Within DFT-r2SCAN, rhombohedral Ag2Cu3 (R-3m) (+2.25% shear, axes [1-100] and [0001]) is found to have a mean nearest-neighbor separation of 2.571 Å, a smallest first-neighbour distance of silver of 2.702 Å and a longest Ag–neighbour distance in the first coordination sphere of 3.009 Å.

Within DFT-PBE, triclinic Rh2CoZn5 (P-1) is found to have a net spin moment of 0.00 μB/atom.

Within DFT-HSE06, hexagonal InBN2 (P-6m2) is found to have a calculated smallest direct gap of 0.479 eV.

Within DFT-PBEsol, cubic CaMoO3 (remark: without LO-TO splitting) is found to have a top zone-centre optical mode of 712 cm-1.

Within DFT-PBE, Zn2SnGeO6 (R3) is found to have a heat of formation of -1.49 eV atom⁻¹.

Within DFT-HSE06, trigonal ordered CdS0.125Se0.5Te0.375 (P3m1) (+1% equibiaxial strain in (0001)) is found to have a calculated smallest direct gap of 0.884 eV.

A two-dimensional crystal of MoS2 was studied in revPBE, where its ionization potential (IP) equals 5.74 eV.

Within DFT-PBEsol, trigonal Si6GeSn5 (P3m1) (-3% equibiaxial strain in (0001)) is found to have a cell volume per atom of 25.5 A^3/atom.

Within B3PW91, tetragonal ZrO2 is found to have a calculated energy gap of 5.89 eV. Experimentally, it has a band gap of 5.8 eV (tetragonal).

Al3AsBi2 (P3m1) (on the lattice of Al3AsSb2) was studied in PET-OMat-S (machine-learned potential), where its lowest optical phonon frequency at Γ (imaginary shown as negative) equals 28.10 cm-1.

A sheet of HgGeTe2 (+1.2% biaxial strain in its plane) was studied in RPBE, where its calculated energy gap equals 0.50 eV.

Within DFT-PBEsol, trigonal ZrCrN2 (P-3m1) (using the ZrMoN2 cell parameters) is found to have a mean nearest-neighbor separation of 2.173 Å and a mean Cr-site bond distance (CN = 6) of 2.108 Å.

Within DFT-r2SCAN, TiCu (Amm2) (-2% uniaxial strain along [100]) is found to have an electronic density of states near the Fermi level (within about 0.2 eV) of 0.952 states/eV per atom, an E_strained − E_unstrained of 2.221 meV per atom and an axial stress under uniaxial loading (tensile positive) of -2.311 GPa.

Within PET-OMat-S (machine-learned potential), orthorhombic BaHg2SnSe4 (I222) is found to have a cell volume per atom of 30.9 A^3/atom.

Within vdW-DF-cx, tetragonal Cu2CN2 (I4/mmm) (-2.25% (100) biaxial strain, out-of-plane dimension fixed) is found to have an E_strained − E_unstrained of 10.69 meV per atom and a mean in-plane stress σ_∥ (positive = tensile) of -6.642 GPa.

trigonal TiNbV2N4 (P3m1) (-3% equibiaxial strain in (0001)) was studied in DFT-PBE, where its electronic density of states near the Fermi level (within about 0.2 eV) equals 0.494 states/eV per atom, its E_strained − E_unstrained equals 37.29 meV per atom and its mean in-plane stress σ_∥ (positive = tensile) equals -19.17 GPa.